Calculated properties

Formula & Case & Method & Remark & Result \\
\hline
cubic SrTiO3 (Pm-3m) with H on 4.17% of the O sites (2.1×10²¹ cm⁻³) & periodic array of neutral dopants, at the undoped r2SCAN lattice, no spin-orbit coupling & r²SCAN & the same calculation in HSE06 missed its lab check & calculated change in the band gap on doping (between the host-like band edges) 0.261 eV \\
hexagonal SiC (4H, P6₃mc) with 1.3×10²¹ Cd atoms/cm³ occupying 2.78% of the C positions & ordered neutral h-site dopants, 4 Si neighbors, undoped-host lattice (r2SCAN), site sym. 3m, w/o SOC & HSE06 on r²SCAN geometries & not checked against measurements; another form is close in energy, and other methods may prefer it & calculated change in the band gap on doping (between the host-like band edges) 0.265 eV \\
BP (F-43m) with S on 3.12% of the P sites (1.3×10²¹ cm⁻³) & periodic array of neutral dopants, at the undoped r2SCAN lattice, no spin-orbit coupling & LAK on r²SCAN geometries & the same calculation in HSE06 missed its lab check & calculated change in the band gap on doping (between the host-like band edges) -0.014 eV \\
4H-SiC (P63mc) with Mn on 1.56% of the Si sites (7.6×10²⁰ cm⁻³) & periodic array of neutral dopants, site beside 4 C (quasi-cubic), at the undoped r2SCAN lattice, site symmetry 3m, no spin-orbit coupling & HSE06 on r²SCAN geometries & not checked against measurements; another form is close in energy, and other methods may prefer it & calculated change in the band gap on doping (between the host-like band edges) 0.073 eV \\
2H-WS2 (P63/mmc) with Sb on 2.08% of the S sites (7.7×10²⁰ cm⁻³) & bulk layered crystal, periodic array of neutral dopants, at the undoped r2SCAN+rVV10 lattice, no spin-orbit coupling & TASK on r²SCAN+rVV10 geometries & the same calculation in HSE06 missed its lab check & calculated change in the band gap on doping (between the host-like band edges) -0.088 eV \\
InGaZnO4 in the R3m structure with 11.1% Se occupancy of the Ga positions (dopant density 1.4×10²¹ cm⁻³) & host crystal with unmixed Ga and Zn layers at its undoped r2SCAN lattice constants, regularly spaced neutral dopants on sites with mirror symmetry only, without spin-orbit effects & HSE06 on r²SCAN geometries & not checked against measurements; another form is close in energy, and other methods may prefer it; other states lie between the host-like edges & calculated change in the band gap on doping (between the host-like band edges) 0.358 eV; calculated gap between the doped cell's filled and empty bands (at the sampled k-points) 1.990 eV \\
InSb (F-43m) with Si replacing 6.25% of the In atoms (9.0×10²⁰ cm⁻³) & non-SOC calculation, ordered array of charge-neutral dopants, undoped r2SCAN+rVV10 cell parameters & LAK on r²SCAN geometries & the same calculation in HSE06 missed its lab check & calculated change in the band gap on doping (between the host-like band edges) -0.175 eV \\
O-doped 4H-SiC (P6₃mc, 1.56% of Si sites substituted, 7.6×10²⁰ cm⁻³) & neutral periodic dopants at a hexagonal site (4 C neighbours), undoped r2SCAN lattice, m site symmetry, no spin-orbit & LAK on r²SCAN geometries & not checked against measurements; another form is close in energy, and other methods may prefer it; other states lie between the host-like edges & calculated change in the band gap on doping (between the host-like band edges) -0.012 eV \\
AlSb (F-43m) with a substitutional tellurium concentration of 1.1×10²¹ cm⁻³ (6.25% of the antimony sublattice) & non-SOC calculation, ordered array of charge-neutral dopants, undoped r2SCAN+rVV10 cell parameters & HSE06 on r²SCAN geometries & this method missed its lab check & calculated change in the band gap on doping (between the host-like band edges) -0.008 eV \\
GaP (F-43m) with a substitutional carbon concentration of 1.5×10²¹ cm⁻³ (6.25% of the phosphorus sublattice) & periodic dopants in the neutral charge state, lattice vectors of the r2SCAN-relaxed undoped host, spin-orbit effects omitted & TASK on r²SCAN geometries & the same calculation in HSE06 missed its lab check & calculated change in the band gap on doping (between the host-like band edges) 0.008 eV \\
AlP (F-43m) with Sn on 1.56% of the Al sites (3.8×10²⁰ cm⁻³) & periodic array of neutral dopants, at the undoped r2SCAN lattice, no spin-orbit coupling & r²SCAN & the same calculation in HSE06 missed its lab check & calculated change in the band gap on doping (between the host-like band edges) -0.015 eV \\
Fd-3m diamond doped to a level of 5.5×10²¹/cm³ by replacing 3.12% of its C with Si & periodic dopants in the neutral charge state, lattice vectors of the r2SCAN-relaxed undoped host, spin-orbit effects omitted & LAK on r²SCAN geometries & the same calculation in HSE06 missed its lab check & calculated change in the band gap on doping (between the host-like band edges) -0.316 eV \\